{"formula": "amorphous Ga-Zn oxide (Ga:Zn = 2:1)", "case": "O atom (bonded to 3 Ga and 1 Zn; 2.94 Å from the defect) at interstitial H (charge -1; as H on metal; nearest metals Ga at 1.5 Å, Zn at 2.4 Å, Ga at 2.5 Å, Ga at 2.9 Å and Ga at 3.3 Å)", "xc": "LAK on r2SCAN geometries", "remark": "such values missed their lab check; a learned potential made the glass; usually not the lowest form at this charge; the sign means little, as η is near 1", "¹⁷O NMR quadrupolar coupling parameter C_Q [MHz]": -1.47}